First-principles data

Task: estimate the binary-encounter-Bethe (BEB) theory on G0W0 levels//ωB97X-D3(BJ) result for gaseous BMe3(PMe3) (name: trimethyl(trimethylphosphine)boron) (remark: not checked against measurements).
Answer: electron kinetic energy at the ionisation cross-section peak (E_peak) 68 eV

Q: What does binary-encounter-Bethe (BEB) theory on G0W0 levels//ωB97X-D3(BJ) give for gaseous CF3CF2CH3 (name: 1,1,1,2,2-pentafluoropropane) (remark: not checked against measurements)?
A: The electron kinetic energy at the ionisation cross-section peak (E_peak) is 111 eV.

Task: estimate the binary-encounter-Bethe (BEB) theory on G0W0 levels//ωB97X-D3(BJ) result for gaseous GaH3(py) (name: trihydrido(pyridine)gallium) (remark: not checked against measurements).
Answer: electron kinetic energy at the ionisation cross-section peak (E_peak) 74 eV

Q: What does binary-encounter-Bethe (BEB) theory on G0W0 levels//ωB97X-D3(BJ) give for gaseous Cd(OH) (name: hydroxocadmium) (remark: not checked against measurements)?
A: The electron kinetic energy at the ionisation cross-section peak (E_peak) is 86 eV.

Task: estimate the binary-encounter-Bethe (BEB) theory on G0W0 levels//ωB97X-D3(BJ) result for gaseous SiF (name: fluorosilylidyne radical) (remark: not checked against measurements).
Answer: electron kinetic energy at the ionisation cross-section peak (E_peak) 69 eV

Q: What does binary-encounter-Bethe (BEB) theory on G0W0 levels//ωB97X-D3(BJ) give for gaseous SnClI (name: chloroiodotin) (remark: not checked against measurements)?
A: The electron kinetic energy at the ionisation cross-section peak (E_peak) is 54 eV.

Task: estimate the binary-encounter-Bethe (BEB) theory on G0W0 levels//ωB97X-D3(BJ) result for gaseous PH2(NEt2) (name: (diethylamino)phosphine) (remark: not checked against measurements).
Answer: electron kinetic energy at the ionisation cross-section peak (E_peak) 70 eV

Task: estimate the binary-encounter-Bethe (BEB) theory on G0W0 levels//ωB97X-D3(BJ) result for gaseous CdI (name: cadmium monoiodide) (remark: not checked against measurements).
Answer: electron kinetic energy at the ionisation cross-section peak (E_peak) 56 eV